In3KAs2Te2 (P-4m2, No. 115) was studied in HSE12, where its calculated lowest direct band-gap energy E_dir equals 1.149 eV.
ScInN2 (Cmmm) was studied in DFT-PBEsol, where its Debye temperature from elastic constants equals 610.0 K.
In5NP4 (R3m, No. 160) (uniaxial strain ∥ [0001]: -1.5%) was studied in DFT-PBEsol, where its frequency of the lowest Γ-point optical mode (negative values denote imaginary frequencies) equals 35.70 cm⁻¹.
Al2BeSiN4 (I-42m, No. 121) was studied in sX-LDA, where its calculated lowest direct band-gap energy E_dir equals 4.449 eV.
Within DFT (r2SCAN), Sr4As (Pm-3m) (on the lattice of Ba4As) (remark: doubtful) is found to have a bulk resistivity at room temperature of 172.0 μΩ cm.
Al6AgCuNi4 (C2/m, No. 12) was studied in DFT-PBEsol, where its average volume per atom equals 12.6 Å³/atom.
Within r2SCAN+D4, CaB2SiS6 (P1, No. 1) is found to have a direction-averaged optical dielectric constant of 5.518 and a n_∞ (orientational average) of 2.349.
Within r2SCAN+rVV10, Mn3PdB2 (Fmm2, No. 42) is found to have a ΔE_f of -0.18 eV/atom.
Au8FeMnSc2 (I4/mmm, No. 139) was studied in HSEsol, where its magnetization M equals 0.67 μ_B/atom.
Ca2RbO6At (R-3, No. 148) (constrained to the RbSr2O6At lattice) was studied in hybrid DFT (HSE06), where its calculated lowest direct band-gap energy E_dir equals 3.035 eV.
Tl2In2BrCl5 (P1) was studied in DFT-PBEsol, where its harmonic mean of the directional hole effective masses equals 0.919 m₀, its G_Hill equals 4.44 GPa, its isotropic Young's modulus in the Voigt–Reuss–Hill (VRH) scheme equals 12.28 GPa, its maximum zone-centre vibrational frequency of the computational cell equals 238.6 cm⁻¹, its mixing energy relative to TlInCl3 and TlInBr3 in the R3 structure equals -0.956 meV/atom and its ν_VRH equals 0.385.
Within optB88-vdW, Ir2Nb2La (Fmmm, No. 69) is found to have a calculated energy band gap of 0.00 eV.
Within DFT-PBEsol, ordered ZnS0.4Te0.6 (Imm2, No. 44) is found to have an average volume per atom of 24.1 Å³/atom.
SO3 (P2_1/c, No. 14) ((010) in-plane biaxial strain of +3%) was studied in GW (G₀W₀@HSE06), where its calculated energy band gap equals 9.78 eV.
Within G0W0+BSE, HfLi2F6 (P-31m, No. 162) is found to have a lowest direct exciton binding energy of 3.280 eV, an optical gap (lowest bright exciton) of 9.777 eV and an index of refraction n at a wavelength of 589 nm accounting for electron-hole attraction of 1.493.
Within DFT (LDA), AlTi (Fd-3m, No. 227) is found to have a magnetization M of 0.24 μ_B/atom.
Within DFT (r2SCAN), ZrTiSr2O6 (C2/m, No. 12) (remark: doubtful) is found to have an average electron effective mass of 0.76 m₀.
InFe6Si (P4/mmm, No. 123) was studied in DFT (r2SCAN) (remark: doubtful: it relaxed to a cell whose proportions differ from the given one's by over 8%), where its bulk modulus equals 156 GPa.
Within HSE06+D3(BJ), La4AsPI4 (C2/m, No. 12) (constrained to the La4AsPBr4 lattice) is found to have a density of states within about 0.2 eV of the Fermi energy of 0.263 states/eV per atom.
NiPtMo2 (Pmmm, No. 47) was studied in DFT (r2SCAN) (remark: without LO-TO splitting), where its top zone-centre optical mode equals 261 cm⁻¹.
MgTe (R3m) was studied in hybrid DFT (HSE06), where its calculated energy band gap equals 3.26 eV. In experiments on MgTe (phase not stated), the band gap is 3.49 eV.
NiGe (Pm-3m, No. 221) was studied in DFT (r2SCAN), where its density of states within about 0.4 eV of the Fermi energy equals 0.463 states/eV per atom and its maximum zone-centre vibrational frequency of the computational cell equals 202.9 cm⁻¹.
Within PBEsol+SOC, Sc5Co4Ni (P4/mmm) is found to have a density of states within about 0.2 eV of the Fermi energy of 0.533 states/eV per atom, a largest atomic spin magnetic moment of 0.557 μB and a maximum magnitude of the site-projected orbital moment of 0.029 μB.
Within rev-vdW-DF2, WTa5 (C2/m, No. 12) is found to have a calculated energy band gap of 0.00 eV.